Calculated properties

IrCo$_{2}$NiGa$_{4}$ [R-3m], (10-10) slab, 5.9 Å film by r2SCAN+rVV10 => net spin moment 0.37 μ_B/atom
TaCoSi [Pnma] by r2SCAN meta-GGA => a 6.180 Å, b-axis length 3.630 Å, cell parameter along the c axis 6.972 Å